crystal, system, theory, remark, result
ferroelectric Pca2_1 Hf0.5Zr0.5O2(001) film sandwiched between Mo(110) electrodes under short-circuit conditions, "6 cation planes thick, ordered alloy, bcc Mo strained to fit the film, abrupt single-domain model, polarization counted from cubic fluorite, at the interface that the polarization points toward", r2SCAN+rVV10, not checked against measurements; the film reconstructed here, "surface density of contacts between the film's O and the electrode's Mo 11.4 per nm²; shortest contact distance between film O and electrode Mo atoms 2.11 Å; average O–Mo contact length (O in the film, Mo in the electrode) 2.17 Å; surface density of contacts between the film's Hf and the electrode's Mo 13.9 per nm²; shortest contact distance between film Hf and electrode Mo atoms 2.79 Å; average Hf–Mo contact length (Hf in the film, Mo in the electrode) 3.28 Å"
α-gallium nitride, "nearest-neighbor Sn_Ga–V_Ga pair, charge -1, spin 1/2, about C1 symmetry, nucleus: Ga with 4 N at 1.92 to 1.95 Å, 1.93 Å from the atom with the most spin", DD-PBE0 on HSE06 geometries, -, ⁶⁹Ga nuclear quadrupole coupling eQV_zz/h -14.1 MHz; atomic spin population (Voronoi partitioning) -0.002 electrons
a-InGaZnO4 (cooling rate 3 K/ps), "O atom (bonded to 2 In, 1 Ga and 1 Zn; 3.46 Å from the defect) at an O vacancy (charge 0; the missing O was bonded to 1 Ga and 3 Zn; nearest metals Ga at 1.6 Å, Zn at 1.8 Å, Zn at 1.8 Å, Zn at 3.1 Å and Ga at 3.4 Å)", LAK on r2SCAN geometries, such values missed their lab check; a learned potential made the glass, C_Q (e²qQ/h) of ¹⁷O -1.94 MHz
the bcc Mo(110) / about 10 Å of melt-quenched Ta / bcc Mo(110) junction, "the lowest in energy of 2 small samples, listed from the bottom up, close-packed rows parallel", r²SCAN, a learned potential made the glass; the film has at least partly crystallized, "bottom Mo net Bader charge per unit interface area -2.1 e/nm²; Bader charge per area on the Ta (positive = electron loss) 4.2 e/nm²; electrons lost per unit area by the upper Mo (Bader analysis, negative if gained) -2.1 e/nm²"
the reaction 3 IrF6(g) + 19 SiH2I2(g) → Ir3Si5(s) + 9/2 SiF4(g) + 19/2 SiI4(g) + 19 H2(g), -, ωB97M(2) with measured sublimation enthalpies and rev-vdW-DF2's formation energy of the solid, the same calculation in ωB97M-V missed its lab check, ΔH(298 K) of reaction -50.72 eV
a-InGaZnO (In:Ga:Zn = 3:1:1), "Zn atom (bonded to 5 O at 1.91 to 2.25 Å), defect-free, quenched sample 4", r²SCAN, "such values missed their lab check; a learned potential made the glass; the sign means little, as η is near 1", ⁶⁷Zn quadrupolar coupling constant C_Q 17.8 MHz; quadrupolar asymmetry parameter ηQ 0.94
"Hf0.5Zr0.5O2 with the monoclinic P21/c structure, Ca acceptors on 9.38% of the cation sublattice, O-site vacancies (4.69%) providing charge compensation", "stress-free, one quasi-random Zr15Hf14Ca3O61 cell", HSE06 on r2SCAN+rVV10 geometries, not checked against measurements; a more distorted form of the stress-free polar phase is lower, E − E_Pca2_1 -67.3 meV per formula unit
Sc/Nb co-doped orthorhombic Pbcn HfO2 with 3.12% Sc and 3.12% Nb on the cation sites, "stress-free, one quasi-random Hf30ScNbO64 cell", GGA-PBEsol, not checked against measurements, shortest axis of the pseudocubic unit cell 4.898 Å; middle pseudocubic lattice parameter 5.195 Å; longest pseudocubic lattice parameter 5.713 Å